Calculated properties

Formula & Symmetry & System & Theory & Remark & Result \\
\hline
Si_2O≡Si• center near the interface in model 2 of HfO₂/SiO₂ on Si(001) & - & 0.5 Å into the Si from interface 4, the lower (001) face of Si against SiO2, total charge 0, reaction: Si• + H2 → Si-H + H & r2SCAN+rVV10 & one path at one site in one model; the same calculation in HSE06 missed its lab check & reaction energy from isolated reactants to isolated products 0.99 eV \\
CH* on N-precovered Ir(111), 5.8 N nm⁻² & - & supercell area of 1.03 nm² & rev-vdW-DF2 & - & Bader net charge Q_ads -0.23 e; change in surface work function after adsorption -0.23 eV; highest harmonic vibrational frequency of the adsorbate 3036 cm-1 \\
zinc blende gallium arsenide & - & nearest-neighbor Se_As–Va_Ga pair, q = -1, S = 1/2, approximate Cs symmetry & r2SCAN on HSE06 geometries & probably depends on the cell's size & total spin population on the As atoms 0.85 electrons; total spin population on the Ga atoms 0.15 electrons; total spin population on the Se atoms 0.01 electrons \\
hydrogen interstitial defect in a-In-Sn-O, In/Sn = 9/1 & - & structure 4, 153 atoms per cell, EF = EC, μ = ½E(H₂) & HSE06 (relaxed in HSE06) & a learned potential made the glass; not checked against measurements & site-minimum formation energy, charge +1 -1.37 eV; formation energy at the most stable site in charge state -1 (hydride only at charge -1) 1.26 eV \\
free-standing (0001) film of 6 cation layers cut from hexagonal (P-3m1) La₂O₃ & - & indexed with a 3.9 × 3.9 × 6.1 Å unit cell, 2×2 lateral cell, unpassivated faces, 1 Sc at La sites per 53 Å² cell, dopants in the innermost layers & r2SCAN+rVV10 & not checked against measurements & solution energy (taking up bixbyite Sc2O3 and giving off hexagonal La2O3) 1.035 eV per Sc; magnitude of the doping-induced change in the vacuum-level step 0.46 eV \\
clean GaN(000-1)-2×2 with Ga adatoms & - & neutral Ge atom on Ga's site, 1.05 nm² cell & RPBE//r2SCAN+rVV10 & r2SCAN+rVV10 missed its lab check; the polar slab has an unscreened field; the reference has a trapped carrier, so it depends on that one's depth & segregation energy from layer 6 to the adatom position, negative if favored 0.02 eV; subsurface segregation energy from layer 6 to layer 2, negative if favored -0.66 eV; E_seg, 6th → 4th layer (negative if favorable) -0.20 eV \\
inward hopping of B at the Si termination of PtSi(011) & - & b<a<c, 1.3 B/nm², from the preferred site on the surface down to the preferred site no deeper than 2.37 Å & rev-vdW-DF2 + harmonic transition-state theory & not checked against measurements; metastable, as a structure with a displaced host atom lies lower; a lower route may have been missed; a lower minimum on the outer side makes the barrier from there higher; the saddle leads to a state with a displaced host atom & decimal logarithm of the rate constant k in reciprocal seconds at 200 °C 0.6; decimal logarithm of the rate constant k in reciprocal seconds at 300 °C 2.8; decimal logarithm of the rate constant k in reciprocal seconds at 400 °C 4.3 \\
reaction TiI* → Ti* + I* on Al-terminated Al₃Ti(110) precovered with 10.7 C per nm² & - & supercell area of 1.4 nm² & r2SCAN+rVV10//rev-vdW-DF2 & the same calculation in rev-vdW-DF2 missed its lab check on clean surfaces' barriers; the surface itself rearranges; the layer has a lower arrangement that the search missed; may include a further rebuilding of the surface & activation barrier relative to the adsorbed reactant 0.26 eV \\
Si3N4 on the polar faces of Al0.25Ga0.75N & - & N atom (bonded to 3 Si at 1.70 to 1.78 Å; 1.8 Å from the defect's centre; 3.7 Å into the amorphous Si3N4 from the interface at the N face (000-1) of Al0.25Ga0.75N) at a Si dangling bond (backed by three N) (charge 0; spin moment 1 μB; 5.1 Å into the amorphous Si3N4 from the interface at the N face (000-1) of Al0.25Ga0.75N) in a stack & HSE06 ΔSCF & atoms' shifts narrowly missed their lab check; one small model of the interface; the mean of any spin-split line; includes this model's interface dipole & shift in the nitrogen 1s core-electron binding energy from its mean inside the pristine Al₀.₂₅Ga₀.₇₅N 0.00 eV \\
reaction CHNH* → CH* + NH* on Al/Ni-terminated NiAl(110) precovered with 5.3 Al(CH₃) per nm² & - & supercell area of 0.94 nm² & rev-vdW-DF2 & this method missed its lab check on clean surfaces' barriers; an adsorbed state may be short-lived & reverse barrier referenced to the products adsorbed separately 1.30 eV \\
amorphous InGaZnO_x (In/Ga/Zn molar ratio 10/1/1) & - & O atom (bonded to 4 In; 3.31 Å from the defect) at an O vacancy (charge +2; the missing O was bonded to 2 In and 1 Zn; nearest metals Zn at 1.7 Å, In at 2.5 Å, In at 2.6 Å, In at 3.4 Å and In at 3.5 Å) & r²SCAN & not checked against measurements; a learned potential made the glass; without the cell's charged background, about 0.2 eV higher per unit of positive charge; with the core hole its sign may differ & initial-state O 1s core-level shift (CLS) from the mean O binding energy in the defect-free film 0.06 eV; ΔEB(O 1s, initial state) with respect to the same site in the defect-free cell 0.05 eV \\
Zr(NMe2)4 adsorbed on bare monoclinic HfO2(001) & - & coverage 0.95 × 10¹⁴ cm⁻², molecular state & ωB97M-V//r2SCAN+rVV10 & not checked against measurements; partly dissociated, with a bond stretched by over 18%; the clean slab may have lower forms & adsorption energy (negative if bound) -5.56 eV \\
amorphous Ga-Zn oxide (Ga:Zn = 1:5) & - & Zn atom (bonded to 4 O at 1.99 to 2.14 Å), defect-free, quenched sample 5 & HSE06 on r2SCAN geometries & such values missed their lab check; a learned potential made the glass & C_Q(⁶⁷Zn) 19.8 MHz \\
one Sn adatom on free-standing monolayer 1H-MoS₂ with one Mo replaced by Re & - & at the energy maximum along the penetration reaction coordinate & r2SCAN+rVV10 & - & shortest Sn-Mo distance 2.65 Å; deformation energy, E_def, of the 2D sheet 8.12 eV \\
β-silicon nitride & - & nearest-neighbor C_N–Mg_Si pair, global-minimum configuration found for each charge state & HSE06 & the supercell may bias an open shell's anisotropy; not checked against measurements & strain derivative of the formation energy in charge state 0 under tensile biaxial strain in the (001) plane -366 meV/%; minimum ∂E_form/∂ε over orientations, uniaxial tension along [100] with lateral relaxation, charge state 0 -151 meV/%; dE_f/dε for uniaxial stress ∥ [100] (ε > 0 in tension, q = 0, max. over orientations) -40 meV/% \\
wurtzite aluminum nitride & P6₃mc, #186 & point defect Mo_Al, charge +1, spin 1, about C3v symmetry, nucleus: Al with 4 N at 1.89 to 1.91 Å, 3.22 Å from the atom with the most spin, mean of 3 alike & HSE06 & - & ²⁷Al CQ 1.92 MHz; EFG asymmetry (Vxx − Vyy)/Vzz 0.73; spin density integrated over the atom's Voronoi cell 0.010 electrons; spin-up minus spin-down s occupation in the atom's PAW sphere 0.002 electrons; site-projected net spin of p character (PAW sphere) 0.004 electrons; atomic d spin population ρd (PAW sphere) 0.001 electrons \\
the aqueous cleavage of the Ti-N bond of TiF3-NH2 (a cluster model of the oxidised surface of a nitride of Ti) by F⁻ & - & 3 further explicit waters, etchant at 1 mol/L, a path on which the metal first binds the new group & DLPNO-CCSD(T)/CBS//B3LYP-D4 plus ωB97M-V/SMD solvation & this method missed its lab check; the metal has fewer neighbors than in many solids, so may react far more easily than its film; the metal may hold too few waters; ωB97M-V's barriers on metals are below measured ones & effective activation Gibbs energy at 25 °C (maximum rise above the lowest preceding minimum, reactants included) 58.4 kJ/mol; log₁₀(k_TST/s⁻¹) per bond (25 °C, [etchant] = 1 M) 2.6 \\
(10-14) CoCl₂ with one additional CoCl₂ unit & - & reaction Co(NMe2)* + Cl* + HNMe2(g) → Co(NMe2)2* + HCl(g) at the added Co atom (originally bonded to 4 Cl), 1.49 nm² supercell & RPBE//r2SCAN+rVV10 & not checked against measurements; its electronic state is in doubt & reaction energy ΔE for taking up the ligand 0.71 eV \\
hexagonal Ti & P6$_3$/mmc & K substitutional & r²SCAN & not checked against measurements & dissolution energy of K, referenced to bulk K 4.72 eV \\
clean diamond C(100)(2×1), symmetric-dimer reconstruction & - & C atom (bonded to 3 H and C) of intact adsorbed acetic acid, coverage 0.99 × 10¹⁴ cm⁻² & PBEsol ΔSCF on r2SCAN+rVV10 geometries & not checked against measurements; a lower magnetic state wasn't used; at best metastable, as a reacted form is lower & C 1s binding energy minus that of C bonded to 3 H and C in gaseous AcOH -1.81 eV \\
alpha-Al2O3 & R-3c & interstitial Fe, net spin 1 μB at charge +3 and 0 μB at charge +2 & HISS & the spin is unsure; this method missed its lab check & E(+3/+2) - E_VBM 2.37 eV; E_CBM - E(+3/+2) 7.08 eV \\
the gas-phase insertion SnCl2 + SiHCl → Sn(SiHCl2)Cl & - & - & ωB97X-D3(BJ) & - & reaction entropy change ΔS at 298 K and a pressure of 1 bar -159.6 J/(mol K); zero-point vibrational energy contribution to the heat of reaction 10.2 kJ/mol \\
cubic GaSb (gallium antimonide) & F-43m, #216 & primary knock-on gallium atom, one simulation of a primary knock-on atom with 4 bonds to antimony, 0 K cell of 144 atoms, launched with 6.31 eV roughly 3° off [-1-1-1] and 68° from head-on toward a bonded neighbor, launch line passing 2.3 Å from the antimony atom 4.5 Å ahead & r²SCAN & not checked against measurements & stored defect energy after relaxation 4.08 eV \\
gas-phase reaction Ir(OH)₂F₄ + H₂O → Ir(OH)₃F₃ + HF & - & - & transition-state theory with Eckart tunneling on PBE0-D3(BJ)//ωB97X-D3(BJ) & the same calculation in ωB97M-V missed its lab check on rates; strong spin-orbit coupling is left out & log10(k∞/cm³ molecule⁻¹ s⁻¹) at 100 °C -35.2; log10(k∞/cm³ molecule⁻¹ s⁻¹) at 200 °C -30.4; log10(k∞/cm³ molecule⁻¹ s⁻¹) at 300 °C -27.3; log10(k∞/cm³ molecule⁻¹ s⁻¹) at 400 °C -25.1 \\